DFT results

Sn3SSe2Te3 [P3m1] (on the lattice of Pt3SSe2Te3) was studied in rVV10, where its avg. NN distance r_NN equals 2.775 Å and its mean Sn-site bond distance (CN = 6) equals 2.806 Å.
Within HISS+SOC, ordered Si0.5Ge0.5 [Cm] (at 3 GPa) is found to have a calculated lowest direct band-gap energy E_dir of 1.794 eV.
Within LDA, BaZn2O3 [Immm] is found to have an average volume per atom of 13 Å³/atom.
ordered Al0.75In0.25P0.75Sb0.25 [Pmm2] was studied in HSE, where its highest Gamma-point phonon wavenumber of the calculated cell equals 442.6 cm⁻¹ and its alloy formation enthalpy from the Pmm2 parent compounds In4P3Sb and Al4P3Sb equals 6.717 meV per atom.
KLiNb2O6 [R3] was studied in GGA-PBEsol, where its relative permittivity ε_r (electronic contribution, averaged over directions) equals 5.242, its directionally averaged long-wavelength refractive index equals 2.289 and its refractive index difference n_e − n_o equals -0.107.
Within GGA-PBEsol, AgNi2In [P6_3/mmc] is found to have an arithmetic mean of the Voigt and Reuss shear moduli of 33.26 GPa, a modulus of elasticity (Hill average) of 92.41 GPa, a C11 of 190.2 GPa, a C12 of 140.5 GPa, a C13 of 87.43 GPa and a C33 of 238.3 GPa.
Na2LiTaS4 [P-42m] was studied in GGA-PBEsol, where its C33 equals 25.59 GPa, its C44 equals 2.17 GPa, its ν_H equals 0.299, its longitudinal wave velocity of the polycrystalline aggregate equals 2.728 km/s, its speed of sound (shear waves, polycrystal) equals 1.460 km/s and its Debye temperature from elastic constants equals 147.6 K.
Within HSE, PdNiGe [P4/nmm] (+1.5% uniaxial strain along [110]) (remark: without LO-TO splitting) is found to have a maximum zone-center phonon frequency (no LO-TO splitting) of 300 cm⁻¹.